DFT results

crystal & case & theory & remark & log10 of the net turnover frequency in s⁻¹ at 150 °C, neglecting competing reactions & log10 of the net turnover frequency in s⁻¹ at 250 °C, neglecting competing reactions & log10 of the net turnover frequency in s⁻¹ at 350 °C, neglecting competing reactions \\
\hline
methylated a-SiO$_2$ slab modeling SiOCH, bearing 2.8 Si-CH$_3$ groups and 1.4 OH groups per nm² & reaction [C10H22Si]H* + RuO4 → [C10H22Si]ORuO2(OH)* at a full inhibitor layer of (dimethylamino)dimethyl(octyl)silane (bound by SiMe2(nOct)(NMe2) + H* → SiC10H23* + C2H7N; 0.7 per nm²), 1.45 nm² cell, gas at 10 Pa & transition-state theory on rev-vdW-DF2//r2SCAN+rVV10 & not checked against measurements; one patch of a glass that a learned potential made; the product can fall back, so it assumes a further step that takes 1 s; the slab may have a lower form; with estimated vibrations & -6.8 & -7.9 & -8.7 \\